Calculated properties

DFT (r2SCAN) gives barium copper silicide (BaCu₅Si₂) [Immm] an interband ε2 (0.5 eV) of 51, an interband ε2 (0.75 eV) of 25, an interband ε2 (1 eV) of 14, an interband ε2 (1.25 eV) of 9.9, an interband ε2 (1.5 eV) of 8.5 and an interband ε2 (2 eV) of 10.